First-principles data

Task: estimate the GGA-PBEsol result for the band of the Ir-F stretch of F bonded to Ir (one mode per cell) at the reacting site before the step F* + SiF3* → SiF4 (earlier: SiF4 dissociates at its bond to F) on clean Ir(111) (cell covering 1.0 square nanometres) (remark: such values missed their lab check in r2SCAN+rVV10).
Answer: harm. freq. 543 1/cm

Task: estimate the rev-vdW-DF2 result for the band of the C-C stretch of CH bonded to two C and Pt (mixed with the bend of CH bonded to two C and Pt; antisymmetric deformation of CH3 bonded to Pt; the highest in wavenumber of 4 such; one mode per cell) at the reacting site after the step Pt(MeCp)Me3 → C9H15Pt* + H* (Pt(MeCp)Me3 dissociates at a C-H bond of the ring's methyl) on ruthenium(0001) carrying a quarter monolayer of oxygen in hcp hollows, (2×2) (cell covering 1.0 square nanometres) (remark: such values missed their lab check in r2SCAN+rVV10; the product may have lower forms).
Answer: harm. freq. 1412 1/cm

Q: What does GGA-PBEsol give for the band of the O-H stretch of hydrogen-bonded OH bonded to Si (one mode per cell) at the reacting site after the step O-H* + MoCl5 → O-MoCl4* + HCl on alpha-cristobalite SiO<sub>2</sub> (101) surface carrying 4.9 × 10¹⁴ single silanols/cm² (cell covering 1.6 square nanometres) (remark: such values missed their lab check in r2SCAN+rVV10; the product may have lower forms)?
A: The harm. freq. is 3430 1/cm.

Task: estimate the r2SCAN+rVV10 result for the band of the umbrella of CH3 bonded to C (mixed with the wag of CH2 bonded to C and N; 2 modes per cell) at the reacting site before the step O-SiH2(NEt2)* + H2O → O-SiH2(OH)* + HNEt2 (earlier: SiH2(NEt2)2 binds at O-H and loses NEt2 as HNEt2) on amorphous InGaZnO<sub>4</sub> surface model (OH coverage = 6.9 nm⁻²) (cell covering 1.2 square nanometres) (remark: such values missed their lab check in r2SCAN+rVV10; one small patch, and a learned potential made the glass).
Answer: intensity-weighted average harmonic wavenumber 1391 1/cm

Task: estimate the PBEsol at r2SCAN's lattice result for a nearest-neighbor C<sub>O</sub>–Y<sub>Hf</sub> pair in HfO<sub>2</sub> (space group Pca2<sub>1</sub>) (charge -1, at a 4-fold site of O, C1 symmetry, local vibrational mode: the only one, an asymmetric Hf-C-Hf stretch) (remark: its lab check passed, but had no case like this).
Answer: harm. freq. 842 1/cm

Q: What does rev-vdW-DF2 give for the band of the antisymmetric deformation of GeH3 bonded to Ge (mixed with the antisymmetric deformation of GeH3 bonded to Si; 2 modes per cell) at the reacting site after the step Ge2H6(g) → GeH3* + GeH3* (at two bonded surface atoms (bare Si and bare Ge)) on otherwise hydrogen-terminated Si(110) surface (cell covering 1.3 square nanometres) (remark: the product may have lower forms)?
A: The intensity-weighted average harmonic wavenumber is 838 1/cm.

Q: What does rev-vdW-DF2 give for the band of the Si-C stretch of CH3 bonded to Si (mixed with the wag of SiH2 bonded to C and Si; one mode per cell) at the reacting site after the step SiH3CH3(g) → SiH2CH3* + H* (at the two atoms of one dimer (bare Si and bare Si)) on clean Si<sub>0.5</sub>Ge<sub>0.5</sub>(001)-2×1 (cell covering 2.5 square nanometres) (remark: the product may have lower forms)?
A: The harm. freq. is 685 1/cm.

Task: estimate the RPBE at r2SCAN's lattice result for a nearest-neighbor B<sub>Al</sub>–N<sub>i</sub> pair in wurtzite AlN (charge +1, Cs symmetry, local vibrational mode: the 2nd highest of 2, mostly of atoms other than the defect's N and B, in a phonon gap) (remark: its lab check passed, but had no case like this; the ground state's spin is unsure).
Answer: harm. freq. 589 1/cm

Task: estimate the r2SCAN+rVV10 result for the band of the bend of OH bonded to Si (mixed with the antisymmetric Si-N stretch of NH bonded to two Si; Si-O stretch of OH bonded to Si; 9 modes per cell) on β-Si<sub>3</sub>N<sub>4</sub>(0001) surface terminated with 6.0 OH and 6.0 NH per nm² (cell covering 1.5 square nanometres) (remark: such values missed their lab check in r2SCAN+rVV10).
Answer: intensity-weighted average harmonic wavenumber 996 1/cm

Q: What does r²SCAN give for a nearest-neighbor N<sub>As</sub>–H<sub>i</sub> pair in zinc-blende GaAs (space group F-43m) (charge 0, C3v symmetry, local vibrational mode: the 3rd highest of 4, 2-fold degenerate)?
A: The harm. freq. is 453 1/cm, the harmonic wavenumber for a supercell of 64 lattice sites with single-k-point sampling is 457 1/cm, the harmonic frequency with the defect's H replaced by D is 441 1/cm and the harmonic vibrational frequency with the defect's ¹⁴N replaced by ¹⁵N is 439 1/cm.

Q: What does GGA-PBEsol give for the band of the bend of OH bonded to two Al (the 2nd highest in wavenumber of 4 such; one mode per cell) at the reacting site after the step O-H* + HfCl4 → O-HfCl3* + HCl on amorphous Al<sub>2</sub>O<sub>3</sub> surface model (OH coverage = 7.2 nm⁻²) (cell covering 1.1 square nanometres) (remark: such values missed their lab check in r2SCAN+rVV10; one small patch, and a learned potential made the glass; other bonds also changed, which the equation doesn't show; the product may have lower forms)?
A: The harm. freq. is 1087 1/cm.

Task: estimate the HSE06 at r2SCAN's lattice result for a nearest-neighbor Cd<sub>Ga</sub>–Si<sub>Ga</sub> pair in wurtzite GaN (charge 0, C1 symmetry, local vibrational mode: the 2nd highest of 10 found about its light atoms, mainly a stretch of N-Si) (remark: the defect has a further local mode, which wasn't calculated; may lie within the host's longitudinal optical band).
Answer: harm. freq. 787 1/cm